Computed values

When an O atom (bonded to 1 In and 3 Zn; 2.84 Å from the defect) at an O vacancy holding two H (charge +2; as one H on metal and a hydroxyl; the missing O was bonded to 1 In, 1 Ga and 1 Zn; nearest metals Ga at 1.6 Å, Zn at 2.0 Å, Zn at 3.0 Å, In at 3.0 Å and In at 3.6 Å) in amorphous InGaZnO<sub>4</sub> with a low mass density of 5.24 g cm⁻³ is calculated with HSE06 on r2SCAN geometries (remark: such values missed their lab check; a learned potential made the glass), the NQCC C_Q for ¹⁷O is 2.78 MHz.